Calculated properties

compound & case & functional & remark & Hf 4f7/2 binding energy (referenced to the vacuum level of the adsorbate-free surface, calibrated to one measured line) [eV] \\
\hline
fluorinated monoclinic HfO2(001), with 7.6 bridging F per nm² & surface Hf atom (bonded to 4 O and 2 F, and to O of the adsorbate; 1.1 Å below the adsorbate-free surface's top heavy atom) beside intact adsorbed CO2, coverage 0.95 per nm² & PBEsol ΔSCF on r2SCAN+rVV10 geometries & its lab check passed, but had no case like this; one of several forms of this termination; the surface is metastable, as it has a lower form; its calibration, in a metal, may not carry over; less sure for a transition metal in a compound & 22.39 \\